Simulation summary

ωB97M-V/SMD//B3LYP-D4 predicts that the first intermediate in the aqueous cleavage of the Si-H bond of Si(SiH3)(OH)2-H (a cluster model of silicon) by OH⁻ (3 further explicit waters, etchant at 1 mol/L, associative path; at this point: adduct) has a Wiberg index of the scissile Si–H bond to the leaving group of 0.72, an IAO atomic charge at the Si centre of 1.28 e and a net atomic charge of the leaving H from IAO population analysis of -0.33 e.

ωB97M-V/SMD//B3LYP-D4 gives the transition state in the aqueous oxidation of the Si-H bond of Si(GeH3)3-H (a cluster model of SiGe) by peracetic acid (3 further explicit waters, etchant at 1 mol/L, one-step oxidation; at this point: Si-O forms, H-O forms, Si-H breaks, O-O breaks and H transfer) (remark: probably too high, as this functional overestimates saddles with a long O-O bond) a Wiberg index of the scissile Si–H bond to the leaving group of 0.64, an IAO atomic charge at the Si centre of 0.17 e, a net atomic charge of the leaving H from IAO population analysis of 0.00 e and a Si-O WBO (bond being formed) of 0.11.